DFT results

crystal & system & functional & remark & result \\
\hline
α-cristobalite SiO$_{2}$(101) with 4.9 NH$_{2}$ per 100 Å² & etch step (*O)3SiF + HF(g) → (*O)2SiF2 + *OH (HF breaking the Si-O back bond, with a neighbouring group of the surface as the proton's relay), periodic slab with a lateral area of 1.63 nm² & r2SCAN+rVV10 & the surface is metastable, as it has a lower form & length of the newly formed Si–F bond in the product 1.58 Å; length of the newly formed N–H bond in the product 1.01 Å; length of the newly formed O–H bond in the product 0.97 Å \\
Si(100)-(2×1) passivated with one F per dimer atom (two per dimer) & etch step (*Si)2(*SiF)SiF + F(g) → (*Si)(*SiF)SiF2 + *Si• (F• breaking the Si-Si back bond; biaxially strained by -2%), lateral cell area of 1.14 nm² & r2SCAN+rVV10 & its electronic state is in doubt & length of the newly formed Si-F bond in the product 1.63 Å \\